Calculated properties

According to harmonic transition-state theory on RPBE//rev-vdW-DF2, the dissociation of adsorbed CH₃CH₂CH₂C into adsorbed CH₂CH₂CH₂C and H on Ru(0001) has a log10 of the forward rate constant in s⁻¹ at 200 °C of 3.6, a log10 of the forward rate constant in s⁻¹ at 300 °C of 5.0, a log10 of the forward rate constant in s⁻¹ at 400 °C of 6.1 and a log10 kb (s⁻¹ per site, unit coverages) at 300 °C of 6.0.
At the harmonic transition-state theory on optB88-vdW//rev-vdW-DF2 level, BH₂OC(CH₃)(CHC(CH₃)(O))* → BH₂* + acac* on Mo(111) (acac: acetylacetonate) (remark: the same calculation in rev-vdW-DF2 missed its lab check on barriers) shows a log10 of the forward rate constant in s⁻¹ at 200 °C of 9.9, a log10 of the forward rate constant in s⁻¹ at 300 °C of 10.4, a log10 of the forward rate constant in s⁻¹ at 400 °C of 10.7, a log10 kb (s⁻¹ per site, unit coverages) at 300 °C of 3.5 and a log10 of the probability of reaction per surface impingement from the gas at 300 °C of 0.0.